Computed values

We ran r2SCAN+rVV10 on the reaction SiHCl(g) + H* → SiH2Cl* (insertion in a surface bond) at a surface C atom at a step's edge on hydrogen-terminated 4H-SiC (0001) with bilayer-height steps (2.62 nm² cell) and found that its new Si-C bond length in the product is 1.90 Å and its new Si-H bond length in the product is 1.46 Å.